Computed values

| Compound | System | Method | Remark | EA [eV] |
|---|---|---|---|---|
| W2Se3S | atomically thin sheet, both in-plane lattice constants changed by +1% | r2SCAN+rVV10 | doubtful | 4.05 |